First-principles data

crystal; space group; system; method; remark; result; experiment
Fe3 Mn2 Ni3 Pd2; P4/mmm; -; DFT (PBEsol); -; "DOS within ~0.2 eV of EF 0.811 states/eV per atom; electron spin polarization in an energy window around EF -45.84 %; maximum atom-resolved spin moment 3.398 μ_B"; -
Al1 As4 Ga5 P2; Pmm2; -; PET-MAD-S 1.6 (machine-learned potential); without LO-TO splitting; top zone-centre optical mode 396 cm^-1; -
beta-SnSe; -; -; rev-vdW-DF2; -; "cell parameter a 4.264 Å; lattice constant b 11.76 Å; c 4.273 Å; crystal density 6.129 g/cm3; mean nearest-neighbour distance 2.741 Å; shortest interatomic distance involving Sn 2.741 Å"; SnSe (Pnma): density = 6.18 g/cm³ (theoretical (fully dense) density)
Cu2 Ge1 Sr1 Te4; I-42m; -; PBEsol+D3; doubtful: it includes the strain energy of another functional's geometry; formation energy -0.3 eV atom⁻¹; -
Al2 Mg3 P4; C2/c; -; PBEsol+D3(BJ); doubtful: it includes the strain energy of another functional's geometry; formation energy -0.5 eV atom⁻¹; -
Ni4 Rh1; I4/mmm; -; SevenNet-l3i5 (machine-learned potential); -; "shear modulus (VRH average) 70.74 GPa; Young's modulus E in the Hill approximation 190.4 GPa; C11 325.7 GPa; C12 105.6 GPa; C13 187.9 GPa; C33 240.5 GPa"; -
Hf2 Mg1 N1; C2/m; -; PET-OMat-S (machine-learned potential); without LO-TO splitting; top zone-centre optical mode 512 cm^-1; -
Nb3CoFe2; P4/mmm; -; DFT (PBEsol); -; "optical reflectivity at a wavelength of 589 nm 57.23 %; refractive index at 589 nm 3.696; extinction coefficient at 589 nm 3.538; refractive index at 193 nm 0.882; extinction coefficient at 193 nm 2.446"; -
Ba2 Sn1 Zn2; C2/c; -; hybrid DFT (HSE06); -; calculated band gap Eg 0.0 eV; -
Fe2 Hf3 Si4; C2/m; -; PBEsol+DMFT; -; "maximum long-time d-shell magnetic moment in the paramagnetic phase 0.256 μ_B; maximum short-time (τ = 0) d-shell moment 1.673 μ_B; quasiparticle mass enhancement 1.229"; -
ZrAu2; Cmmm; -; WC; -; DOS within ~0.4 eV of EF 0.581 states/eV per atom; -
orthorhombic CuGeO3; Pmma; -; PBEsol+DMFT; -; "maximum long-time d-shell magnetic moment in the paramagnetic phase 0.864 μ_B; maximum short-time (τ = 0) d-shell moment 0.942 μ_B"; -
CrCu2ZnN; P4/mmm; -1.5% biaxial strain in the (001) plane; PBEsol+SOC; -; net magnetization 0.2 μB/atom; -
Co1 Ni1 Rh4 Zr2; Cmmm; -; DFT (r2SCAN); -; "crystal density 10.24 g/cm3; mean nearest-neighbour distance 2.708 Å; cell parameter a 7.556 Å; lattice constant b 7.815 Å; c 3.910 Å; avg. NN distance at the Co site (12 neighbors) 2.727 Å"; -
Ca2 Cu1 O3; Immm; pressure: 15 GPa; DFT (r2SCAN); -; DOS within ~0.2 eV of EF 0.108 states/eV per atom; -
Cd3Zn2Se2Te3; R3m; -; MACE-MPA-0+D3(BJ) (machine-learned potential); -; V/N 30 Å^3/atom; -